First-principles data

Y₂CoNiB₂N₂ [P4̄m2, #115], neutral B-on-N antisite defect, 32-atom cell, from the pure elements; HSE06 hybrid DFT (remark: doubtful: it includes the strain energy of another functional's geometry); formation energy: 3.38 eV
CdGeTeO₆ [P312, #149], neutral Te interstitial, 27-atom cell, from the pure elements; GGA-PBEsol; formation energy: 4.27 eV
Nb₂PtSi₂ [P4/mbm, #127], neutral Si-on-Pt antisite defect, 30-atom cell, from the pure elements; r2SCAN meta-GGA; formation energy: 2.31 eV
Ca2Rh4InGa3 [P-4m2], neutral Rh-on-Ga antisite (5-fold site), 30-atom cell, from the pure elements; optB88-vdW (remark: doubtful: it includes the strain energy of another functional's geometry); formation energy: 2.28 eV
NbCoAl₅ [P4/mmm, #123], neutral vacant Co site, 28-atom cell, from the pure elements; HSE06 hybrid DFT (remark: doubtful: it includes the strain energy of another functional's geometry); formation energy: 1.63 eV
LaAg₄Zn₈ [C2/m, #12], neutral Zn interstitial, 26-atom cell, from the pure elements; PET-MAD-S 1.6 (machine-learned potential); formation energy: -0.51 eV
Y₂SiMoO₈ [C2, #5], neutral vacant Y site (site 2 of 2), 24-atom cell, from the pure elements; GGA-PBEsol (remark: doubtful: it relaxed to a cell whose proportions differ from the given one's by over 8%); formation energy: 14.21 eV
AgGa₃Al [P6₃mc, #186], neutral vacant Ga site (next to 3 Ag and 9 Ga), 40-atom cell, from the pure elements; r2SCAN meta-GGA (remark: doubtful); formation energy: 0.23 eV
Y₂Ir₃Ga [R3̄m, #166], neutral vacant Y site, 24-atom cell, from the pure elements; r2SCAN meta-GGA; formation energy: 2.85 eV
WPtCu [P4/nmm, #129], neutral Cu-on-W antisite defect, 54-atom cell, from the pure elements; HSE06 hybrid DFT (remark: doubtful: it includes the strain energy of another functional's geometry); formation energy: 1.35 eV
PZO [Imma, #74], neutral Pb-on-Zr antisite defect, 30-atom cell, from the pure elements; r2SCAN+rVV10; formation energy: 8.25 eV
TiSn2PtSe8 [P3m1], neutral Sn vacancy (site 2 of 2), 36-atom cell, from the pure elements; rVV10; formation energy: 3.45 eV
ordered Sc₀.₁₂₅In₀.₇₅Ga₀.₁₂₅N [Pm, #6], neutral N interstitial, 32-atom cell, from the pure elements; r2SCAN meta-GGA; formation energy: 1.83 eV
ZrPt₂Se₄Te₂ [P3m1, #156], neutral Se-on-Te antisite defect (next to 3 Pt), 36-atom cell, from the pure elements; rVV10; formation energy: -0.08 eV
SnGe7Se3Te5 [Pm], neutral Ge-on-Se antisite (site 1 of 3), 32-atom cell, from the pure elements; HSE06 hybrid DFT (remark: doubtful: it includes the strain energy of another functional's geometry); formation energy: 1.93 eV
Mg3Pd4In2 [P-3m1], neutral Pd-on-In antisite, 36-atom cell, from the pure elements; r2SCAN+rVV10; formation energy: 0.63 eV
ordered Mg₀.₂Zn₀.₈Se [I4̄, #82], neutral Se interstitial, 30-atom cell, from the pure elements; optB86b-vdW (remark: doubtful: it includes the strain energy of another functional's geometry); formation energy: 1.79 eV
BaSrMgPd [R3m, #160], neutral H interstitial, 28-atom cell, from the pure elements; r2SCAN meta-GGA; formation energy: -0.56 eV
PtPd₂Cu₉ [P4/mmm, #123], neutral vacant Pd site, 48-atom cell, from the pure elements; HSE06 hybrid DFT (remark: doubtful: it includes the strain energy of another functional's geometry); formation energy: 1.84 eV
RhZn₁₅ [P312, #149], neutral vacant Zn site (site 1 of 5), 48-atom cell, Rh-rich; GGA-PBEsol; formation energy: 0.29 eV
La₂Au₄GaSi₃ [P4̄m2, #115], neutral vacant Au site (site 3 of 3), 30-atom cell, from the pure elements; HSE06 hybrid DFT (remark: doubtful: it includes the strain energy of another functional's geometry); formation energy: 1.76 eV
In₄GaAlSb₆ [P3m1, #156], neutral vacant In site (site 1 of 4), 36-atom cell, from the pure elements; GGA-PBEsol (remark: doubtful); formation energy: 2.00 eV
TiPt₄S₃Se₇ [P3m1, #156], neutral Se-on-Pt antisite defect (site 1 of 4), 45-atom cell, from the pure elements; N12 (remark: doubtful: it includes the strain energy of another functional's geometry); formation energy: 1.64 eV
FeBi2F8 [C2/m], neutral F vacancy (2-fold site), 33-atom cell, from the pure elements; GGA-PBEsol; formation energy: 4.27 eV
LaPt [Cmcm, #63], neutral La-on-Pt antisite defect, 24-atom cell, La-rich; r2SCAN meta-GGA; formation energy: 1.24 eV
ordered CuI₀.₇₅Cl₀.₂₅ [P4̄3m, #215], neutral vacant I site, 32-atom cell, from the pure elements; r2SCAN meta-GGA; formation energy: 2.79 eV
La₅As₄Bi [R3̄m, #166], neutral vacant La site (site 2 of 3), 40-atom cell, from the pure elements; r2SCAN meta-GGA; formation energy: 6.04 eV
LiCuIn₂Se₄ [I4̄2m, #121], neutral vacant Se site, 32-atom cell, from the pure elements; PBEsol+D3 (remark: doubtful: it includes the strain energy of another functional's geometry); formation energy: 2.62 eV
InGaBP3 [Cm], neutral H interstitial, 36-atom cell, from the pure elements; vdW-DF2 (remark: doubtful: it includes the strain energy of another functional's geometry); formation energy: 0.82 eV
Mg₃Cd₃S₂Te₄ [P1, #1], neutral vacant Mg site (site 3 of 3), 36-atom cell, from the pure elements; GGA-PBEsol; formation energy: 3.99 eV
ordered Mg₀.₁₂₅Cd₀.₅Zn₀.₃₇₅O [P3m1, #156], neutral vacant Zn site (site 2 of 3), 48-atom cell, from the pure elements; PET-OMat-S (machine-learned potential); formation energy: 4.61 eV
Mo₃VS₅Se₃ [Pm, #6], neutral vacant Se site (site 1 of 3), 24-atom cell, from the pure elements; MACE-MPA-0 (machine-learned potential) (remark: doubtful: it includes the strain energy of another functional's geometry); formation energy: 2.04 eV